Computed values

Crystal; Symmetry; Theory; Calculated DD-RSH-CAM Eg(min. direct) − Eg(fundamental) [eV]
PbB2Se4; I422, no. 97; DD-RSH-CAM with spin-orbit coupling; 0.47
YIn(AsO4)2; I-4m2; DD-RSH-CAM with spin-orbit coupling; 0.02
Mg2CdZn2S5; I-4m2; DD-RSH-CAM with spin-orbit coupling; 0.00
Bi3(TeO6)(BO3); P63, no. 173; DD-RSH-CAM with spin-orbit coupling; 0.09